Task: estimate the r2SCAN result for Ni2Te (space group Cmcm, No. 63) (biaxial ε∥ = +0.5%, (010) plane).
Answer: D(E) averaged from about 0.2 eV below to about 0.2 eV above EF 1.067 states/eV per atom

Q: What does r2SCAN give for WMo2 (space group P4/mmm, No. 123)?
A: The D(E) averaged from about 0.2 eV below to about 0.2 eV above EF is 0.487 states/eV per atom, the polarization-averaged intraband plasma energy is 7.630 eV, the bare in-plane plasma frequency ωp,ab is 7.640 eV, the bare c-axis plasma frequency ωp,c is 7.609 eV, the orientationally averaged ρλ figure of merit is 7.229 10⁻¹⁶ Ω m² and the resistivity–mean free path product in the basal plane is 7.298 10⁻¹⁶ Ω m².